DFT results

Compound	Case	Theory	Remark	Result
GaN(0001) with θ(OH) = 0.75 and θ(H2O) = 0.25 per top-layer Ga atom	Mo(CO)6 adsorbed, slab cell with a surface area of 1.05 nm²	HSE06-D3(BJ)//r²SCAN+rVV10	not checked against measurements; the polar slab has an unscreened field; the slab has a lower form	molecular adsorption energy (negative if bound) -0.47 eV
bare Ru(0001) surface	reaction Ru(tmm)(CO)3 → C7H5O3Ru* + H* (by C-H scission; Ru(tmm)(CO)3 = tricarbonyl(trimethylenemethane)ruthenium) at a full inhibitor layer of imidazole (bound by imidazole → C3H3N2* + ½ H2; 4.4 per nm²), slab cell with a surface area of 1.57 nm²	r²SCAN+rVV10	the inhibitors move aside, over an unknown barrier	Bader charge of the reacting C atom at the transition state -0.36 e; Bader charge of the reacting H atom at the transition state 0.00 e